Computed values

gaseous Ta(CH3CH2O)F4 | ωB97X-D3(BJ) | dipole moment μ: 4.43 D
gaseous Ir(SiH3)2(hfac)(CO)2, hfac: hexafluoroacetylacetonate | ωB97X-D3(BJ) | dipole moment μ: 1.91 D
gaseous Ru(acac)2I, acac: acetylacetonate | ωB97X-D3(BJ) | dipole moment μ: 2.47 D
gaseous Ir(Me-amd)(SiH2Cl)Cl(CO), Me-amd: N,N'-dimethylacetamidinate | ωB97X-D3(BJ) | dipole moment μ: 6.76 D
gaseous triplet CuH(SiHCl2)(hfac), hfac: hexafluoroacetylacetonate | ωB97X-D3(BJ) (remark: a species has a lower, rearranged form; a species is a high-lying triplet, not what would really form) | dipole moment μ: 1.60 D
gaseous Lu(C14H26NO2)3 (C14H26NO2 has SMILES COCCN=C(C=C([O-])C(C)(C)C)C(C)(C)C), from the crystal with space group P21/c, 4 formula units per primitive cell, hypothetical packing copied from the Er analogue | rev-vdW-DF2 | dipole moment μ: 3.06 D | average Lu-O bond distance: 2.261 Å | average Lu-N bond distance: 2.392 Å
gaseous AlH(CH3)F | ωB97X-D3(BJ) | dipole moment μ: 1.88 D
gaseous Fe(C17H31Si)2 (C17H31Si has SMILES CC(C)[Si]([C-]1C=CC(C)(C)C=C1)(C(C)C)C(C)C), from the crystal with space group P-1, 2 formula units per primitive cell | rev-vdW-DF2 | dipole moment μ: 0.37 D | average Fe-C bond distance: 2.085 Å
gaseous RhHCpBr(CO) | ωB97X-D3(BJ) | dipole moment μ: 5.66 D
gaseous RuH(SiCl3)(tmm)(CO)2, tmm: trimethylenemethane | ωB97X-D3(BJ) (remark: a species has a lower, rearranged form) | dipole moment μ: 4.48 D
gaseous Si(N(CH3)2)(NH2)3 | ωB97X-D3(BJ) | dipole moment μ: 0.53 D